With rev-vdW-DF2, we obtain for Rh(Me-amd)(CO)2 adsorbed on Rh(111) precovered with 5.7 NH per nm² (1.57 nm² cell, Me-amd: N,N'-dimethylacetamidinate) (remark: this method missed its lab check on clean surfaces) an adsorption energy (negative if bound) of -2.35 eV.

Calculations on RuCp2 adsorbed on α-cristobalite SiO2(101) with 4.9 Cl per nm² (intact molecule, surface coverage 0.61 nm^-2) with r²SCAN+rVV10 (remark: not checked against measurements) yield an adsorption energy (negative if bound) of -0.47 eV.

With HSE06-D3//r²SCAN+rVV10, we obtain for Ta(NtBu)(NEt2)3 adsorbed on fluorinated β-Ga2O3(010), with 2.9 terminal F and 8.7 bridging F per nm² (coverage 0.49 per nm², intact) (remark: not checked against measurements; the surface is metastable, as it has a lower form) an adsorption energy (negative if bound) of -2.93 eV.

Calculations on Ir(EtCp)(CO)2 adsorbed on Ir(111) precovered with 1.9 (EtCp) per nm² (1.61 nm² cell) with rev-vdW-DF2 (remark: this method missed its lab check on clean surfaces; an adsorbate's ring lies on the surface, and has nearly left its metal) yield an adsorption energy (negative if bound) of -2.98 eV and a change in adsorption energy from the clean surface (positive if weaker) of 0.66 eV.

With rev-vdW-DF2, we obtain for AlCl3* on Al-terminated θ-CuAl2(001) with 2.2 hfac/nm² (1.83 nm² cell, hfac: hexafluoroacetylacetonate) (remark: this method missed its lab check on clean surfaces; the layer rearranges into a lower form than its reference; the search may have missed a lower arrangement of the layer) an adsorption energy (negative if bound) of -1.18 eV.

Calculations on CH4 on Al-terminated Al3Ta(110) with 8.6 preadsorbed CH3 per nm² (surface cell area 1.4 nm²) with RPBE//rev-vdW-DF2 (remark: the same calculation in rev-vdW-DF2 missed its lab check on clean surfaces; the layer has a lower arrangement that the search missed) yield an adsorption energy (negative if bound) of 0.05 eV and a change in adsorption energy from the clean surface (positive if weaker) of 0.01 eV.

With ωB97M-V//r²SCAN+rVV10, we obtain for NH2 adsorbed on hydroxylated monoclinic ZrO2(001), with 7.5 bridging OH per nm² (coverage 0.93 per nm², intact) (remark: not checked against measurements) an adsorption energy (negative if bound) of -0.89 eV.

With r²SCAN+rVV10//rev-vdW-DF2, we obtain for Al(N(CH3)2)3 adsorbed on Al/Ni-terminated NiAl(110) precovered with 4.3 N(CH3)2 per nm² (surface cell area 1.64 nm²) (remark: the same calculation in rev-vdW-DF2 missed its lab check on clean surfaces; the search may have missed a lower arrangement of the layer) an adsorption energy (negative if bound) of -0.71 eV.